Simulation summary

F-passivated diamond(111), one F on each top C atom, etch step (*C)3CF + HF(g) → (*C)2CF2 + *CH (HF breaking the C-C back bond), computational cell spanning 0.88 nm² in the surface plane; RPBE//r2SCAN+rVV10 (remark: r2SCAN+rVV10 missed its lab check on barriers); activation barrier (from the adsorbed state): 10.59 eV; transition-state energy (relative to the separated reactants): 10.64 eV; reverse barrier: 1.64 eV; overall barrier (largest rise from any state to a later one): 10.64 eV
a-SiO2 with a free-OH surface coverage of 1.4 groups/nm², etch step (*O)SiF3 + HCl(g) → *OH + SiClF3(g) (HCl breaking the last Si-O back bond; once the site has reacted with 2 HF), Si site with initial Si-F bond lengths of 1.56, 1.57 and 1.58 Å and Si-O of 1.59 Å, cleavage of the 1.59 Å bond, 1.45 nm² surface cell; r2SCAN+rVV10 (remark: this method missed its lab check on barriers; one patch of a glass that a learned potential made; one site of one small amorphous model; the surface is metastable, as it has a lower form); activation barrier (from the adsorbed state): 1.18 eV; transition-state energy (relative to the separated reactants): 0.91 eV; reverse barrier (from the adsorbed products): 0.81 eV; overall barrier (largest rise from any state to a later one, desorption included): 1.18 eV
Si0.5Ge0.5(100)-(2×1), with one Cl on each dimer atom, etch step (*Si)GeCl3 + Cl(g) → *Si• + GeCl4(g) (Cl• breaking the last Ge-Si back bond, from the Ge side; once the site has reacted with 2 Cl2), at a site where one Ge atom starts bonded to Cl at 2.17, Cl at 2.17, Cl at 2.17, Si at 2.52 Å, 1.22 nm² cell; rev-vdW-DF2//r2SCAN+rVV10 (remark: r2SCAN+rVV10 missed its lab check on barriers; includes the strain of a crowded layer; one random arrangement of the alloy; semilocal DFT tends to lower or remove radicals' barriers); activation barrier (from the adsorbed state): 0.22 eV; overall barrier (largest rise from any state to a later one, desorption included): 0.31 eV
otherwise adsorbate-free InP(110) surface, reaction H* + H* → H2(g) (recombinative desorption) at two top atoms that face each other across a trough (In-H and P-H), cell cross-section 1.47 nm² parallel to the surface; RPBE//r2SCAN+rVV10 (remark: r2SCAN+rVV10 missed its lab check on barriers); activation barrier: 0.66 eV; reverse barrier (from the adsorbed products): 0.92 eV
hydroxylated m-HfO2(-111), OH_t = 2.3 nm⁻² and OH_br = 2.3 nm⁻² (t = terminal, br = bridging), reaction O-Hf(OtBu)3* + H2O → O-Hf(OH)(OtBu)2* + tBuOH (co-reactant's ligand exchange; following O-H* + Hf(OtBu)4 → O-Hf(OtBu)3* + tBuOH; the grafted Hf is bonded to two O of the surface), cell cross-section 1.31 nm² parallel to the surface; ωB97M-V//r2SCAN+rVV10 (remark: r2SCAN+rVV10 missed its lab check on barriers; a higher saddle may lie on the way; the barrier may be largely the molecule's release from another site; the saddle may be that of another motion); activation barrier (from the adsorbed state): 1.43 eV; transition-state energy (relative to the separated reactants): 0.08 eV; reverse barrier (from the adsorbed products): 1.56 eV
otherwise clean GaAs(111)A-2×2, reaction C(CH3)3* → H* + CH2C(CH3)2(g) (β-hydride elimination; the group's β H atom goes to a surface As atom that is bonded to its site) at two bonded surface atoms (Ga-C(CH3)3 and bare As), 1.66 nm² cell; rev-vdW-DF2//r2SCAN+rVV10 (remark: not checked against measurements); activation barrier: 2.10 eV; reverse barrier (from the adsorbed products): 0.39 eV
bare bixbyite In2O3(111), etch step *OH + *OH → *O + H2O(g) (H2O forming from OH and a neighbouring OH; once the site has reacted with 2 HCl), 1.78 nm² cell; rev-vdW-DF2//r2SCAN+rVV10 (remark: not checked against measurements; the initial surface may have a lower form); activation barrier: 1.37 eV
otherwise adsorbate-free InN(10-10) surface, reaction OH* + H* → O* + H2(g) (elimination from an adsorbed fragment; the group's H leaves with the other site's H) at two bonded surface atoms (In-OH and N-H), cell cross-section 1.61 nm² parallel to the surface; rev-vdW-DF2//r2SCAN+rVV10 (remark: not checked against measurements; a spin crossing wasn't calculated; the surface rearranged as it relaxed); activation barrier (from the start of the path): 4.81 eV
amorphous-phase HfSiO4, reaction Si-O + CH3OH → Si-OCH3 + H-O of one molecule with one Si-O bond, one reaction site chosen for a low transition state: 1.6 Å bond, attacked Si 4-fold coordinated by O, leaving O linked to 1 Si and 1 Hf at 151° from the bond; r2SCAN on r2SCAN+rVV10 geometries (remark: barely checked against measurements; a learned potential made the glass; other bonds change too; probably about 0.2 eV too low, to judge by coupled cluster on molecules; the search is unsure in glasses with a metal; includes the molecule's move from another atom, where it may react more easily; the attacked bond doesn't fully break); activation barrier (from the molecule's lowest state beside the bond): 1.42 eV
a-Si:H supercell of composition H12Si108 (hydrogen atomic fraction 10%), reaction Si-Si + HBr → Si-Br + H-Si of one molecule with one Si-Si bond, one site selected for a low TS, d(Si–Si) = 2.33 Å, neighbors: 4 Si (attacked atom), 4 Si (leaving atom), angles to the bond at the leaving atom = 89°, 111°, 134°; rev-vdW-DF2 on r2SCAN+rVV10 geometries (remark: barely checked against measurements; a learned potential made the glass; other bonds change too; probably about 0.2 eV too low, to judge by coupled cluster on molecules; the attacked bond doesn't fully break); activation barrier (from the molecule's lowest state beside the bond): 0.23 eV
amorphous SiOCN network in which 11% of the atoms are hydrogen (simulation cell Si40O40N18C10H14), reaction Si-O + HBr → Si-Br + H-O of one molecule with one Si-O bond, at the bond with the most stable TS found; r2SCAN on r2SCAN+rVV10 geometries (remark: barely checked against measurements; the glass is a bond-switching model; probably about 0.2 eV too low, to judge by coupled cluster on molecules); activation barrier (from the molecule's lowest state beside the bond): 0.92 eV
H-covered AlN(000-1), reaction Mg(C5H5)2(g) + H* → MgC5H5* + C5H6(g) (exchange with a surface group; the molecule's C atom bonds to the surface group's H atom, and the rest of the molecule stays on the surface) at a surface N atom, H on three top atoms in four, 1.00 nm² cell; RPBE//r2SCAN+rVV10 (remark: not checked against measurements; crowded by its periodic images); activation barrier (largest rise from a minimum to a saddle): 1.44 eV; transition-state energy (relative to the separated reactants): 1.63 eV; reverse barrier (from the adsorbed products): 1.11 eV; overall barrier (largest rise from any state to a later one, desorption included): 1.63 eV
hydroxylated h-La2O3(0001) with 10.0 OH/nm², reaction O-Zr(NEtMe)3* + H2O → O-Zr(NEtMe)2(OH)* + HNEtMe (co-reactant's ligand exchange; following O-H* + Zr(NEtMe)4 → O-Zr(NEtMe)3* + HNEtMe; the grafted Zr is bonded to one O and one OH of the surface), cell cross-section 1.20 nm² parallel to the surface; RPBE//r2SCAN+rVV10 (remark: r2SCAN+rVV10 missed its lab check on barriers; a higher saddle may lie on the way; the barrier may be largely the molecule's release from another site; the saddle covers only a later part of the step); activation barrier (from the adsorbed state): 0.50 eV; transition-state energy (relative to the separated reactants): 0.25 eV; overall barrier (largest rise from any state to a later one, desorption included): 0.50 eV
β-Si3N4(0001) with 6.0 NH2 and 6.0 NH per nm², reaction N-H* + Cu(dmap)2 → N-Cu(dmap)* + Hdmap (first ligand exchange; dmap = 1-dimethylamino-2-propoxo), 1.50 nm² cell; rev-vdW-DF2//r2SCAN+rVV10 (remark: r2SCAN+rVV10 missed its lab check on barriers); activation barrier (from the adsorbed state): 0.98 eV; transition-state energy (relative to the separated reactants): 0.21 eV; reverse barrier (from the adsorbed products): 0.06 eV; overall barrier (largest rise from any state to a later one, desorption included): 1.19 eV
(2×1)-reconstructed Ge(100) surface with each dimer atom capped by a single H, etch step (*Ge)2(*GeH)Ge(CH3) + H2O(g) → (*Ge)2Ge(CH3)(OH) + *GeH2 (H2O breaking the Ge-Ge dimer bond), computational cell spanning 1.28 nm² in the surface plane; HSE06-D3(BJ)//r2SCAN+rVV10 with a ωB97M-V cluster correction (remark: r2SCAN+rVV10 missed its lab check on barriers); activation barrier (from the adsorbed state): 1.49 eV; transition-state energy (relative to the separated reactants): 1.30 eV; reverse barrier: 1.28 eV; overall barrier (largest rise from any state to a later one): 1.49 eV
amorphous AlOF model, ligand transfer F* + SOCl2 → Cl* + SOFCl, which hands Cl to a top Al atom (originally bonded to 4 F and 2 O), simulation cell with a 1.39 nm² cross-section parallel to the surface; RPBE//r2SCAN+rVV10 (remark: r2SCAN+rVV10 missed its lab check on barriers; a higher saddle may lie on the way; a lower path may exist; one site of one small amorphous model; the barrier may be largely the molecule's release from another site; the starting site has a lower form); activation barrier (from the adsorbed state): 1.24 eV; transition-state energy (relative to the separated reactants): 1.50 eV; reverse barrier (from an intermediate): -0.03 eV
H:3C-SiC(001) (2×1 reconstruction), reaction SiHCl(g) + H* → SiH2Cl* (insertion in a surface bond) at a surface Si atom, cell cross-section 1.52 nm² parallel to the surface; RPBE//r2SCAN+rVV10 (remark: not checked against measurements); activation barrier (from the adsorbed state): 0.17 eV; transition-state energy (relative to the separated reactants): 0.01 eV; reverse barrier: 1.51 eV
a-Si2N2O with coverages of 1.7 nm⁻² for NH2, 3.4 nm⁻² for OH and 3.4 nm⁻² for NH, etch step (*NH)(*O)SiF2 + HF(g) + H2O(g) → (*NH)SiF3 + *OH + H2O(g) (HF breaking the Si-O back bond, with H2O as the proton's relay; once the site has reacted with 1 HF), Si with initial-state bonds to F at 1.58 and 1.60 Å, to O at 1.62 Å and to N at 1.68 Å, 1.62 Å bond cleaving, in a 1.18 nm² cell; RPBE//r2SCAN+rVV10 (remark: r2SCAN+rVV10 missed its lab check on barriers; a higher saddle may lie on the way; a lower path may exist; its edge-sharing tetrahedra may be unusually reactive; one patch of a glass that a learned potential made; one site of one small amorphous model; the saddle covers only a later part of the step; the surface is metastable, as it has a lower form); activation barrier (from the adsorbed state): 3.80 eV; transition-state energy (relative to the separated reactants): 2.88 eV
clean InAs(110) slab, etch step *InCl2 + Cl2(g) → *InCl2-Cl + Cl (on 1 As) (Cl2 splitting its Cl-Cl bond; once the site has reacted with 2 Cl2), simulation cell with a 1.57 nm² cross-section parallel to the surface; r2SCAN+rVV10 (remark: not checked against measurements; a higher saddle may lie on the way; a lower path may exist; the saddle covers only a later part of the step; the saddle may be that of another motion); activation barrier (from the adsorbed state): 0.42 eV; transition-state energy (relative to the separated reactants): -0.22 eV
otherwise clean Si(001)-2×1 with in-plane strain ε∥ = +1.5%, reaction SiH2* → SiH* + H* (decomposition of an adsorbed fragment; the group's H moves to a surface Si atom that is two bonds from its site) bridging the two atoms of one dimer (Si and Si), cell cross-section 2.44 nm² parallel to the surface; r2SCAN+rVV10 (remark: this method missed its lab check on barriers; the path was followed in a higher electronic state); activation barrier: 1.11 eV; reverse barrier: 1.06 eV
(0001) surface of titanium carrying 3.4 Cl per nm² on the terrace, etch step *TiCl3 + *Cl → TiCl4(g) (the Ti is an adatom, and takes Cl from the terrace), simulation cell with a 1.19 nm² cross-section parallel to the surface; RPBE//r2SCAN+rVV10 (remark: not checked against measurements; its electronic state is in doubt; r2SCAN+rVV10's magnetism here may be an artefact; the products lie above the transition state; the saddle covers only part of the step); activation barrier: 0.30 eV; overall barrier (largest rise from any state to a later one, desorption included): 3.49 eV
hydroxylated (001) surface of anatase TiO2, bearing 4.7 terminal OH groups per square nanometre, reaction O-Ti(OEt)3* + H2O → O-Ti(OH)(OEt)2* + EtOH (co-reactant's ligand exchange; following O-H* + Ti(OEt)4 → O-Ti(OEt)3* + EtOH; the grafted Ti is bonded to one O and one OH of the surface), cell cross-section 1.28 nm² parallel to the surface; HSE06-D3(BJ)//r2SCAN+rVV10 (remark: r2SCAN+rVV10 missed its lab check on barriers); activation barrier (from the adsorbed state): 0.65 eV; transition-state energy (relative to the separated reactants): 0.20 eV; reverse barrier (from the adsorbed products): 0.77 eV; overall barrier (largest rise from any state to a later one, desorption included): 0.85 eV
fluorinated β-Ga2O3(010), with 11.6 F per nm², ligand transfer F* + SiF3Cl → Cl* + SiF4, which hands Cl to a top Ga atom (originally bonded to 3 F and 2 O), 1.37 nm² cell; ωB97M-V//r2SCAN+rVV10 (remark: r2SCAN+rVV10 missed its lab check on barriers; the barrier may be largely the molecule's release from another site; the surface is metastable, as it has a lower form); activation barrier (from the adsorbed state): 0.48 eV; transition-state energy (relative to the separated reactants): -0.39 eV; reverse barrier (from the adsorbed products): 0.24 eV
FSG (SiOF) with 7 at.% F (modeled as Si36F8O68), reaction Si-F + H2S → Si-SH + HF of one molecule with one Si-F bond, at the bond with the most stable TS found; r2SCAN on r2SCAN+rVV10 geometries (remark: barely checked against measurements; the glass is a bond-switching model; probably about 0.2 eV too low, to judge by coupled cluster on molecules); activation barrier (from the molecule's lowest state beside the bond): 1.90 eV
bare amorphous Al2O3, etch step *AlF2 + HF(g) → *AlF2-F + H (on 1 O), where F is shared with Al (HF splitting its H-F bond; once the site has reacted with 2 HF), at a site with one Al that starts bonded to F at 1.67, F at 1.75, O at 1.87, O at 1.89 and O at 1.94 Å, 1.11 nm² cell; HSE06-D3(BJ)//r2SCAN+rVV10 (remark: not checked against measurements; a barrierless path may exist; a higher saddle may lie on the way; one patch of a glass that a learned potential made; the molecule first splits at other atoms; the saddle covers only a later part of the step); activation barrier (from an intermediate): 0.68 eV; transition-state energy (relative to the separated reactants): -0.34 eV
monoclinic ZrO2(-111), hydroxylated with 2.3 nm⁻² terminal OH, 2.3 nm⁻² bridging OH and 2.3 nm⁻² H2O, reaction O-H* + SiH(NMe2)3 → O-SiH(NMe2)2* + HNMe2 (first ligand exchange), cell cross-section 1.33 nm² parallel to the surface; RPBE//r2SCAN+rVV10 (remark: r2SCAN+rVV10 missed its lab check on barriers); activation barrier (from the adsorbed state): 0.96 eV; transition-state energy (relative to the separated reactants): 1.58 eV; reverse barrier (from the adsorbed products): 1.47 eV; overall barrier (largest rise from any state to a later one, desorption included): 1.58 eV
amorphous InGaZnO4, reaction In-O + NH3 → In-NH2 + H-O of one molecule with one In-O bond, at one 2.27 Å bond picked for a low product, with the attacked In bonded to 5 O, and the leaving O to 1 Ga, 2 Zn and 1 In at angles of 90°, 95° and 118° to the bond; rev-vdW-DF2 on r2SCAN+rVV10 geometries (remark: barely checked against measurements; a learned potential made the glass; other bonds change too; probably about 0.2 eV too low, to judge by coupled cluster on molecules; the search is unsure in glasses with a metal; includes the molecule's move from another atom, where it may react more easily; the attacked bond doesn't fully break); activation barrier (from the molecule's lowest state beside the bond): 2.00 eV
bare (10-10) surface of wurtzite ZnO, etch step Cl2(g) → Cl (on 1 O and 1 Zn) + Cl (on 2 Zn), with the surface's Zn-O formed, and Zn-O parted (Cl2 breaking its Cl-Cl bond), computational cell spanning 1.34 nm² in the surface plane; RPBE//r2SCAN+rVV10 (remark: not checked against measurements; a lower path may exist); activation barrier (from the adsorbed state): 0.24 eV; transition-state energy (relative to the separated reactants): -0.02 eV; reverse barrier: 0.56 eV
monolayer MoS2, with one top S in 16 missing, reaction AlMe3 → AlMe2* + Me* (dissociative adsorption), cell cross-section 1.40 nm² parallel to the surface; r2SCAN+rVV10 (remark: this method missed its lab check on barriers; a spin crossing wasn't calculated; a structure isn't fully relaxed; its electronic state is in doubt; the path was followed in a higher electronic state); activation barrier (from the adsorbed state): 1.31 eV; transition-state energy (relative to the separated reactants): 0.67 eV; reverse barrier: 0.17 eV; overall barrier (largest rise from any state to a later one): 1.31 eV
amorphous-phase CaMgSi2O6, reaction Ca-O + H2 → Ca-H + H-O of one molecule with one Ca-O bond, one 2.47 Å bond picked as representative, attacked Ca with 5 O and leaving O with 1 Si + 2 Mg + 1 Ca at 92°/97°/117° to the bond; rev-vdW-DF2 on r2SCAN+rVV10 geometries (remark: barely checked against measurements; a learned potential made the glass; other bonds change too; probably about 0.2 eV too low, to judge by coupled cluster on molecules; the search is unsure in glasses with a metal); activation barrier (from the molecule's lowest state beside the bond): 2.61 eV
Ge(001)-(2×1):Cl, reaction PH3(g) + Cl* → PH2* + HCl(g) (exchange with a surface group; the two bonds swap partners) at a surface Sn atom next to Ge, cell cross-section 2.56 nm² parallel to the surface; RPBE//r2SCAN+rVV10 (remark: not checked against measurements); activation barrier (from the adsorbed state): 0.92 eV; transition-state energy (relative to the separated reactants): 1.34 eV; reverse barrier (from the adsorbed products): 0.46 eV; overall barrier (largest rise from any state to a later one, desorption included): 1.34 eV
single-layer h-BN, reaction H2O → OH* + H* (dissociative adsorption), calculated in a cell of 1.35 square nanometers; RPBE//r2SCAN+rVV10 (remark: r2SCAN+rVV10 missed its lab check on barriers); activation barrier (from the adsorbed state): 1.69 eV; transition-state energy (relative to the separated reactants): 1.72 eV; reverse barrier: 0.30 eV; overall barrier (largest rise from any state to a later one): 1.72 eV